Simulation summary

We ran r²SCAN+D3(BJ)-ATM on O8SnSr4Ti in C2/m, monoclinic and found that its formation energy is -3.04 eV per atom.
When AlCuNi2 in P4/mmm, tetragonal is calculated with LDA (remark: without LO-TO splitting), the highest zone-center phonon is 341 cm⁻¹.
When FeMn3Ni2 in P4/mmm, tetragonal (+3% (110) biaxial strain) is calculated with vdW-DF-cx (remark: doubtful: the cells may be in different spin or electronic states, so their differences needn't come from the stated change), the magnetic moment is 2.40 μB per atom.
We ran r2SCAN on Ba2ZrMnO6 in Fm-3m (remark: not the ground state) and found that its magnetic moment is 0.30 μB per atom.